interstitial N near the interface of HfO2/SiO2 on Si(001) (model 2), 0.3 Å into the amorphous SiO2 from interface 3, the second interface of SiO2 with HfO2, bonded to 1 Hf + 1 O + 1 Si at charge 0, bonded to 1 O + 2 Si at charge -1 | TASK (remark: one site in one model; shallow levels aren't counted; its depth differs with its charge) | q for all E_F within the Si band gap: -1 e
S_N at a two-Si-backed N dangling-bond site near the Si3N4/Si(001) interface, distance from interface 1 into the amorphous Si3N4: 0.4 Å | HISS (remark: one site in one model; shallow levels aren't counted; its depth differs with its charge) | q for all E_F within the Si band gap: 0.00 e
O_i near the interfaces of the Hf0.5Zr0.5O2/SiO2/Si(001) stack, 3.2 Å into the amorphous Hf0.5Zr0.5O2 from interface 3, the second interface of SiO2 with Hf0.5Zr0.5O2, bonded to 1 Hf + 2 Zr at charge -2 | DFT (r2SCAN) (remark: one site in one model; shallow levels aren't counted) | q for all E_F within the Si band gap: -2 e
Si dangling bond with O_3 back-bonding and an added F, near the SiO2-on-Si(111) interface, distance from interface 2 into the amorphous SiO2: 4.8 Å | DFT (r2SCAN) (remark: one site in one model; shallow levels aren't counted; a lower structure may be missing) | q for all E_F within the Si band gap: 0.00 e